DFT results

Sc6Sn2B3 in I4/mmm, #139 | r2SCAN meta-GGA | magnetic moment 0.0 μB per atom
NaFe2F5 in P21/m, #11 | GGA-PBE | magnetic moment 0.0 μB per atom
GdMg2Tl5 in P4/mmm | r2SCAN meta-GGA | magnetic moment 1.0 μB per atom
CsBi in P212121, #19 | GGA-PBE | magnetic moment 0.0 μB per atom
YZnInS4 in Imma, #74 | r2SCAN+rVV10 | magnetic moment 0.0 μB per atom
Cs4CrS5 in Cc, #9 | GGA-PBE | magnetic moment 0.2 μB per atom
WNCl3 in P42nm | r2SCAN+U+rVV10 | magnetic moment 0.0 μB per atom
ScBeAl in Cmcm, #63 | GGA-PBE | magnetic moment 0.0 μB per atom
antimony telluroiodide in P-4m2, #115 | r2SCAN+D4 | magnetic moment 0.0 μB per atom
scandium chloride in P63/m, #176 | r2SCAN+D4 | magnetic moment 0.0 μB per atom
Lu2Po3 in R-3m, #166 | HSE06+D3 | magnetic moment 0.0 μB per atom
Sr2NbMoO6 in I4/m, #87 | r2SCAN+U | magnetic moment 0.0 μB per atom
Lu2RhAu3In2 in P-4m2, #115 | r2SCAN meta-GGA | magnetic moment 0.0 μB per atom
sodium tetrachlorozincate in I-42m, #121 | r2SCAN meta-GGA | magnetic moment 0.0 μB per atom
Tl2FeSe2 in C2/m, #12 | r2SCAN+rVV10 | magnetic moment 0.0 μB per atom
NaCu3O4 in P4/mmm | r2SCAN meta-GGA | magnetic moment 0.0 μB per atom